DFT results

Q: What does SevenNet-0 (machine-learned potential) give for Ge₄CSi₃ (P3m1, trigonal) (remark: doubtful: it relaxed to a cell whose proportions differ from the given one's by over 8%)?
A: The cell volume per atom is 18.7 Å³/atom.

Task: estimate the HSE06@PBE result for a 2D sheet of HfSn₂S₆ (C2/m, monoclinic) (layer count 2).
Answer: computed bandgap 1.81 eV

Task: estimate the r²SCAN result for a neutral N vacancy (VN) in Si₂N₂O (Cmc2₁, orthorhombic) (relative to the pure elements, supercell of 30 atoms) (remark: doubtful).
Answer: defect formation energy 6.04 eV

Task: estimate the GGA-PBEsol result for TiSiO₄ (C2, monoclinic).
Answer: unit cell dimension a 9.160 angstrom, b-axis lattice constant 5.189 angstrom and length of lattice vector c 9.151 angstrom